[HSE] diamond cubic silicon [Fd-3m, #227], In_Si–Cr_i pair, charge +1, spin 2, about Cs symmetry, nucleus: In with 4 Si at 2.45 to 2.68 Å and 1 Cr at 2.61 Å, part of the defect, 2.61 Å from the atom with the most spin: net spin on the atom (in its Voronoi cell) = -0.039 electrons, net s spin on the atom (in its PAW sphere) = -0.005 electrons, net p spin on the atom (in its PAW sphere) = -0.064 electrons, net d spin on the atom (in its PAW sphere) = 0.004 electrons
[r2SCAN on HSE06 geometries] C [Fd-3m], Be on C's site next to N on C's site, charge 0, spin 1/2, about Cs symmetry, nucleus: C with 4 C at 1.53 to 1.56 Å, 2.42 Å from the atom with the most spin, mean of 2 alike: net spin on the atom (in its Voronoi cell) = 0.036 electrons
[r2SCAN on HSE06 geometries] tetragonal rutile tin dioxide, Al_Sn–Al_Sn pair, charge 0, spin 1, about C1 symmetry, nucleus: Sn with 6 O at 2.05 to 2.21 Å, 2.21 Å from the atom with the most spin: net spin on the atom (in its Voronoi cell) = -0.008 electrons
[PBEsol on HSE06 geometries] 4H-silicon carbide [P6_3mc, #186], complex formed by a boron substitutional on carbon and a vanadium substitutional on silicon, 4H polytype, charge -1, spin 1/2, on the quasi-cubic site of C and the quasi-cubic site of Si, about Cs symmetry, nucleus: Si with 3 C at 1.90 to 1.92 Å and 1 B at 1.92 Å, 3.21 Å from the atom with the most spin, mean of 2 alike (remark: a mean over unlike nuclei or directions; sensitive to the k-mesh): net spin on the atom (in its Voronoi cell) = 0.008 electrons
[r2SCAN on HSE06 geometries] zinc-blende GaAs [F-43m], B on Ga's site next to a vacancy of Ga, charge -2, spin 1/2, about Cs symmetry, nucleus: Ga with 4 As at 2.45 to 2.49 Å, 5.76 Å from the atom with the most spin: net spin on the atom (in its Voronoi cell) = 0.018 electrons
[r2SCAN on HSE06 geometries] ZB indium phosphide, Ga_P, charge +3, spin 1/2, about Cs symmetry, nucleus: P with 4 In at 2.54 to 2.56 Å, 7.23 Å from the atom with the most spin, mean of 2 alike (remark: this charge is never the stable one): net spin on the atom (in its Voronoi cell) = 0.019 electrons
[DD-PBE0 on HSE06 geometries] diamond-cubic Ge [Fd-3m], interstitial C, at the measured lattice, charge +1, spin 1/2, about C2v symmetry, nucleus: Ge with 4 Ge at 2.39 to 2.45 Å, 3.53 Å from the atom with the most spin, mean of 2 alike: net spin on the atom (in its Voronoi cell) = 0.039 electrons
[DD-PBE0 on HSE06 geometries] monoclinic HfO2 [P21/c], Sr on Hf's site next to W on Hf's site, charge -1, spin 1/2, about C1 symmetry, nucleus: Hf with 7 O at 2.04 to 2.22 Å, 3.39 Å from the atom with the most spin: net spin on the atom (in its Voronoi cell) = 0.006 electrons
[PBEsol on HSE06 geometries] β-silicon nitride [P6_3/m, #176], Ge_Si–Si_N pair, charge +2, spin 1/2, on the N site with 3 Si at a mean 1.74 Å, about Cs symmetry, nucleus: Si with 4 N at 1.73 to 1.74 Å, 4.81 Å from the atom with the most spin, mean of 2 alike: net spin on the atom (in its Voronoi cell) = 0.008 electrons
[DD-PBE0 on HSE06 geometries] cubic Y2O3 [Ia-3], interstitial H next to interstitial O, charge 0, spin 1/2, about C1 symmetry, nucleus: Y with 7 O at 2.25 to 2.36 Å, 2.25 Å from the atom with the most spin (remark: this charge is never the stable one): net spin on the atom (in its Voronoi cell) = -0.008 electrons
[HSE] HfZrO4 (HZO) [Pc, #7], Sr_Hf–Ta_Hf pair, polar orthorhombic phase, Hf and Zr in alternate (001) planes, charge -2, spin 1/2, about C1 symmetry, nucleus: Hf with 7 O at 2.03 to 2.26 Å, 3.75 Å from the atom with the most spin: net spin on the atom (in its Voronoi cell) = 0.005 electrons, net d spin on the atom (in its PAW sphere) = 0.005 electrons
[HSE] monoclinic zirconia [P2_1/c, #14], Pt_Zr, charge +1, spin 1/2, about C1 symmetry, nucleus: Zr with 7 O at 2.03 to 2.38 Å, 2.38 Å from the atom with the most spin: net spin on the atom (in its Voronoi cell) = -0.006 electrons, net s spin on the atom (in its PAW sphere) = -0.001 electrons, net d spin on the atom (in its PAW sphere) = -0.004 electrons
[PBEsol on HSE06 geometries] zinc-blende gallium phosphide, Si_Ga–V_Ga pair, charge 0, spin 1, about Cs symmetry, nucleus: P with 4 Ga at 2.36 to 2.39 Å, 3.85 Å from the atom with the most spin, mean of 2 alike: net spin on the atom (in its Voronoi cell) = 0.039 electrons
[PBEsol on HSE06 geometries] hafnon (hafnium silicate), La_Hf, charge +1, spin 1, about C1 symmetry, nucleus: Hf with 8 O at 2.04 to 2.29 Å, 2.08 Å from the atom with the most spin, mean of 2 alike (remark: the defect's images may have set the spin's place): net spin on the atom (in its Voronoi cell) = -0.008 electrons
[HSE] wurtzite gallium nitride, Fe_Ga–N_i pair, charge 0, spin 2, about Cs symmetry, nucleus: Fe with 5 N at 1.77 to 2.06 Å, part of the defect and with the most spin: net spin on the atom (in its Voronoi cell) = 3.551 electrons, net s spin on the atom (in its PAW sphere) = 0.016 electrons, net p spin on the atom (in its PAW sphere) = 0.063 electrons, net d spin on the atom (in its PAW sphere) = 3.385 electrons
[PBEsol on HSE06 geometries] sinoite (disilicon dinitride oxide), Mn_Si, charge -1, spin 2, about C1 symmetry, nucleus: Si with 1 O at 1.64 Å and 3 N at 1.67 to 1.74 Å, 3.13 Å from the atom with the most spin: net spin on the atom (in its Voronoi cell) = 0.018 electrons